SiH3(NiPr2) adsorbate on a bare m-HfO2(001) slab, adsorbed without dissociation, 0.95/nm² | r2SCAN+rVV10 (remark: the surface is metastable, as it has a lower form; at best metastable, as a reacted form is lower in r2SCAN+rVV10; a bond of the surface opens) | energy cost of deforming the surface to its adsorbed geometry 1.32 eV | deformation energy of the adsorbate 2.28 eV | interaction energy of adsorbate and substrate frozen in their adsorbed geometries -5.89 eV | ΔEc,nl on adsorption (nonlocal dispersion term) -0.55 eV
AlMe2(OiPr) adsorbed on a free monolayer of WS2, adsorbed without dissociation, 0.72/nm² | r2SCAN+rVV10 | energy cost of deforming the surface to its adsorbed geometry 0.00 eV | deformation energy of the adsorbate 0.11 eV | interaction energy of adsorbate and substrate frozen in their adsorbed geometries -0.78 eV | ΔEc,nl on adsorption (nonlocal dispersion term) -0.48 eV
SiH2(NHtBu)2 adsorbed on hydroxylated wurtzite ZnO(0001), with 5.6 bridging OH per nm², adsorbed without dissociation, 0.69/nm² | r2SCAN+rVV10 (remark: the slab has an unscreened polarization field; a bond of the surface opens) | energy cost of deforming the surface to its adsorbed geometry 1.99 eV | deformation energy of the adsorbate 2.67 eV | interaction energy of adsorbate and substrate frozen in their adsorbed geometries -6.84 eV | ΔEc,nl on adsorption (nonlocal dispersion term) -0.82 eV
Pt(MeCp)Me3 adsorbed on GaN(0001), with OH on three in four of the top Ga atoms and H2O on the rest, adsorbed without dissociation, 0.95/nm² | r2SCAN+rVV10 (remark: the slab has an unscreened polarization field; the surface is metastable, as it has a lower form) | energy cost of deforming the surface to its adsorbed geometry 0.04 eV | deformation energy of the adsorbate 0.01 eV | interaction energy of adsorbate and substrate frozen in their adsorbed geometries -0.69 eV | ΔEc,nl on adsorption (nonlocal dispersion term) -0.45 eV